Calculated properties

ωB97X-D3(BJ) predicts that gaseous MoO2Cl(OtBu) (name: (tert-butoxo)chlorodioxomolybdenum) has a largest O–Mo–O bond angle of 110 °.
ωB97X-D3(BJ) predicts that gaseous MoO2Cl(OMe)⁻ (doublet, anion of: chloro(methoxo)dioxomolybdenum) has a largest O–Mo–O bond angle of 117 °.